formula & space group & case & theory & remark & result \\
\hline
1T-ZrS2 & P-3m1 & interstitial H & r2SCAN+rVV10 with HSE06 band edges & further charges may be stable & charge-state transition level (1+/1−) referenced to the VBM 1.62 eV; charge-state transition level (1+/1−) under the CBM 0.05 eV \\
tetragonal Cd4Te2SeS & I-42m, No. 121 & (102) face, Cd4Te2SeS-terminated, with Cd4Te2SeS beneath, from the bulk band edges & HSE06 & - & ionization potential 5.9 eV \\
monoclinic Rb2TbScTe4 & P2/m, No. 10 & F_Te, Wyck. pos. 2m, x/a = 0.24, y/b = 0, z/c = 0.7 & r2SCAN+rVV10 with HSE06 band edges & 4f levels left out & charge-state transition level (1+/0) referenced to the VBM 1.66 eV; charge-state transition level (1+/0) under the CBM 0.05 eV \\
C5H10ErNO8 & P21 & (001) surface, ending in HO (out of CHO) over H, C (out of CHO) and H, from the bulk band edges & r2SCAN+rVV10 & 4f levels left out & ionization potential 7.0 eV \\